Computed values

When a gold-for-zinc substitution in zinc selenide (ZnSe) (most stable geometry for each charge state) is calculated with r²SCAN (remark: not checked against measurements), the principal value of the isotropic elastic dipole tensor, P, for q = -1 and E<sub>F</sub> = E<sub>VBM</sub> (positive = expansive) is 2.3 eV.

When the Ge-Ge + 2F complex at a regular bond near the nitrided GeO<sub>2</sub>/Ge(001) interface (depth in Ge = 1.1 Å, relative to interface 2) is calculated with HSE (remark: one site in one model; its rebonding leaves an atom further out short of a bond; includes a wider rearrangement of the stack; not checked against measurements), the binding energy of 2 F relative to free atoms (positive = bound), in charge state +1 before and after is 7.10 eV.